Calculated properties

Cu2ZnSiSe4 (Fmm2) / DFT-r2SCAN / average volume per atom: 21 Å^3/atom
LaPtNi4 (Cmmm) / DFT-HSE06 (remark: doubtful) / average volume per atom: 16 Å^3/atom
Hf2ZrS5Te (P1, triclinic) / PET-OMat-S+D3(BJ) (machine-learned potential) / average volume per atom: 23 Å^3/atom
CsO3Br (R3m) / DFT-HSE06 / average volume per atom: 21 Å^3/atom